First-principles data

In₂Al₂SSe₃ (Pm) by mTASK → hole mass (harmonic mean over directions) 0.553 m_e
Re2STe3 (P-1) by r2SCAN+D3(BJ) → hole mass (harmonic mean over directions) 0.546 m_e
Be8Se5O3 (Cm) by DFT-PBEsol → hole mass (harmonic mean over directions) 0.515 m_e, highest zone-centre vibration of the computed cell 742.0 cm⁻¹, median energy of the optical transitions 6.780 eV
BaAlGaSe₄ (Ama2) by r2SCAN+D3(BJ) → hole mass (harmonic mean over directions) 0.720 m_e, energy of mixing from BaGa2Se4 and BaAl2Se4 in the Cccm structure 1.589 meV/atom
CaMg3B16 (Pm) by DFT-r2SCAN → hole mass (harmonic mean over directions) 0.446 m_e, energy of mixing from MgB4 and CaB4 in the Pnma structure 16.34 meV/atom
Pb₃STeSe (C2/m) by DFT-PBEsol (remark: doubtful) → hole mass (harmonic mean over directions) 0.105 m_e
TiGeTe₆ (C2/m) by r2SCAN+D3(BJ) → hole mass (harmonic mean over directions) 0.397 m_e
AlGa₃S₄Se₂ (Cm) by DFT-r2SCAN (remark: doubtful) → hole mass (harmonic mean over directions) 0.825 m_e
Ge2AlTaO6 (R3) by LDA (VWN) → hole mass (harmonic mean over directions) 0.592 m_e
NaLiS2 (I-4m2) by DFT-r2SCAN (remark: doubtful) → hole mass (harmonic mean over directions) 0.969 m_e
Hf₂ZrSnS₈ (Pm) by vdW-DF-C09 → hole mass (harmonic mean over directions) 0.819 m_e
Cs₄Sn₂BrCl₃I₄ (C2/m) by DFT-r2SCAN → hole mass (harmonic mean over directions) 0.256 m_e, energy of mixing from Cs2SnCl2I2 and Cs2SnBr2I2 in the I4/mmm structure 1.013 meV/atom
MgCd₄S₂Te₃ (R3m) by DFT-r2SCAN → hole mass (harmonic mean over directions) 0.294 m_e
Ba₄Zn₂BiSb₃ (Cm) by DFT-r2SCAN → hole mass (harmonic mean over directions) 0.238 m_e, energy of mixing from Ba2ZnBi2 and Ba2ZnSb2 in the Cmc21 structure 0.066 meV/atom
H₃CdSI₃ (P1) by GAM (remark: doubtful) → hole mass (harmonic mean over directions) 1.000 m_e
indium(III) sulfide (In₂S₃) (Cmc2₁) by r2SCAN+D3(BJ)-ATM → hole mass (harmonic mean over directions) 0.827 m_e